PET-MAD-S 1.6 (machine-learned potential) run on GaAl4N5 in I-4, at 10 GPa finished: mean lattice thermal conductivity at 300 K = 121.4 W/(m K), lattice thermal conductivity across the c axis at 300 K = 125.9 W/(m K), lattice thermal conductivity along the c axis at 300 K = 112.3 W/(m K), mean lattice thermal conductivity at 300 K with a single isotope of each element = 126.6 W/(m K)
PET-MAD-S 1.6 (machine-learned potential) run on AlN in R3m, at 5 GPa finished: mean lattice thermal conductivity at 300 K = 236.2 W/(m K), lattice thermal conductivity across the c axis at 300 K = 261.1 W/(m K), mean lattice thermal conductivity at 300 K with a single isotope of each element = 236.5 W/(m K) [experiment: AlN (wurtzite, P63mc) at ambient pressure: thermal conductivity 2.85 W/(cm K) (300 K, highest measured value), thermal conductivity 180 W/(m K) (ceramic)]
PET-OMat-S (machine-learned potential) run on beta-aluminum titanate in Cmcm, No. 63 finished: mean lattice thermal conductivity at 300 K = 9.780 W/(m K), mean lattice thermal conductivity at 300 K with a single isotope of each element = 9.806 W/(m K) [experiment: thermal conductivity 2 W/(m K)]
r2SCAN run on MgTe (magnesium telluride) in F4̄3m, No. 216 finished: mean lattice thermal conductivity at 300 K = 19.15 W/(m K), mean lattice thermal conductivity at 300 K with a single isotope of each element = 20.33 W/(m K)
PET-OMat-S (machine-learned potential) run on ScNiAs in F4̄3m, No. 216, -0.5% biaxial strain in the (001) plane finished: mean lattice thermal conductivity at 300 K = 14.56 W/(m K), lattice thermal conductivity across the c axis at 300 K = 14.65 W/(m K), lattice thermal conductivity along the c axis at 300 K = 14.39 W/(m K), mean lattice thermal conductivity at 300 K with a single isotope of each element = 15.02 W/(m K)
PBEsol run on Ga₈Sb₅As₃ in I4̄m2, No. 119 finished: mean lattice thermal conductivity at 300 K = 17.37 W/(m K), lattice thermal conductivity across the c axis at 300 K = 17.26 W/(m K), lattice thermal conductivity along the c axis at 300 K = 17.58 W/(m K), mean lattice thermal conductivity at 300 K with a single isotope of each element = 17.61 W/(m K)
PET-MAD-S 1.6+D3(BJ) (machine-learned potential) run on MgZn₃O₄ in P4̄3m, No. 215 finished: mean lattice thermal conductivity at 300 K = 37.75 W/(m K), mean lattice thermal conductivity at 300 K with a single isotope of each element = 41.41 W/(m K)
PET-OMat-S (machine-learned potential) run on GaAl₃N₄ in P3m1, No. 156 finished: mean lattice thermal conductivity at 300 K = 136.1 W/(m K), lattice thermal conductivity across the c axis at 300 K = 168.4 W/(m K), lattice thermal conductivity along the c axis at 300 K = 71.62 W/(m K), mean lattice thermal conductivity at 300 K with a single isotope of each element = 141.4 W/(m K)